Calculated properties

[DFT-HSE06] alpha-gallium nitride, Ca on the Ga site adjacent to Ge on the Ga site, charge +1, spin 1/2, about C1 symmetry, nucleus: Ga with 4 N at 1.92 to 1.96 Å, 1.96 Å from the atom with the most spin, the lower in isotropic coupling's size of 2 such (remark: the isotropic part lacks core polarization): isotropic hf interaction constant a of ⁶⁹Ga = -97.6 MHz, ⁶⁹Ga anisotropic hyperfine parameter b (A∥ = a + 2b) = 1.35 MHz